Simulation summary

Within SCAN, In3GaAl8As12 in Cm (remark: doubtful: it includes the strain energy of another functional's geometry) is found to have a formation energy referenced to the Imm2 phases of InAl2As3 and GaAl2As3 of 2.243 meV/atom. indium gallium aluminum arsenide (InGaAl4As6) in #8 was studied in GFN1-xTB (tight binding), where its formation energy referenced to the Imm2 phases of InAl2As3 and GaAl2As3 equals -17.27 meV/atom.